Q: What does DFT (PBEsol) give for wurtzite CdS (+2% isotropic strain within the (0001) plane)?
A: The strain-induced change in total energy is 5.294 meV atom⁻¹ and the average in-plane stress (σxx + σyy)/2 (tensile > 0) is 1.849 GPa.

Task: estimate the PET-MAD-S 1.6 (machine-learned potential) result for cubic ClCsO4 (F-43m, cubic) (+0.8% isotropic strain within the (001) plane).
Answer: strain-induced change in total energy 0.316 meV atom⁻¹ and average in-plane stress (σxx + σyy)/2 (tensile > 0) 0.298 GPa

Q: What does PET-OMat-S (machine-learned potential) give for ordered Sc0.5Ga0.5N (R-3m, rhombohedral) (+1% isotropic strain within the (0001) plane)?
A: The strain-induced change in total energy is 3.041 meV atom⁻¹ and the average in-plane stress (σxx + σyy)/2 (tensile > 0) is 4.535 GPa.

Q: What does MACE-MPA-0 (machine-learned potential) give for Cd3S2Te (C2/m, monoclinic) (under +2.25% shear between [010] and [100])?
A: The strain-induced change in total energy is 0.526 meV atom⁻¹ and the shearing stress is 0.419 GPa.

Task: estimate the DFT (PBEsol) result for a 2D sheet of GaS2Tl (isotropic in-plane strain of +2%).
Answer: strain-induced change in total energy 5.446 meV atom⁻¹ and mean in-plane stress (σxx + σyy)/2 (negative in compression) 1.489 N/m

Q: What does PET-OMat-S+D3(BJ) (machine-learned potential) give for ordered Mg0.5Zn0.5S0.75Se0.25 (Amm2, orthorhombic) (+1% isotropic strain within the (100) plane)?
A: The strain-induced change in total energy is 1.575 meV atom⁻¹ and the average in-plane stress (σxx + σyy)/2 (tensile > 0) is 1.151 GPa.

Q: What does PET-OMAD-S (machine-learned potential) give for W3MoO12 (I4mm) (+1% biaxial strain in the (001) plane, other dimensions held)?
A: The strain-induced change in total energy is 4.314 meV atom⁻¹ and the average in-plane stress (σxx + σyy)/2 (tensile > 0) is 4.887 GPa.

Q: What does DFT (PBEsol) give for ordered Ge0.5Si0.5O2 (P-421m, tetragonal) (+1% [001] uniaxial strain)?
A: The strain-induced change in total energy is 1.275 meV atom⁻¹ and the applied uniaxial stress (σ > 0 for tension) is 4.902 GPa.

Q: What does SevenNet-l3i5 (machine-learned potential) give for a sheet of CrBi2S2Te2 (+4.5% biaxial strain in its plane)?
A: The strain-induced change in total energy is 22.51 meV atom⁻¹ and the mean in-plane stress (σxx + σyy)/2 (negative in compression) is 3.650 N/m.

Q: What does MACE-MPA-0 (machine-learned potential) give for ordered Mg0.25Cd0.25Zn0.5O (Pmm2, orthorhombic) (-3% isotropic strain within the (100) plane)?
A: The strain-induced change in total energy is 13.33 meV atom⁻¹ and the average in-plane stress (σxx + σyy)/2 (tensile > 0) is -5.261 GPa.

Q: What does PET-MAD-S 1.6 (machine-learned potential) give for HfIn2MgO6 (P-3m1, trigonal) (+1.5% [11-20] uniaxial strain)?
A: The strain-induced change in total energy is 1.205 meV atom⁻¹ and the applied uniaxial stress (σ > 0 for tension) is 2.026 GPa.

Task: estimate the DFT (PBEsol) result for cuprite (Cu2O) (+4.5% [110] uniaxial strain).
Answer: strain-induced change in total energy 0.900 meV atom⁻¹ and applied uniaxial stress (σ > 0 for tension) 0.518 GPa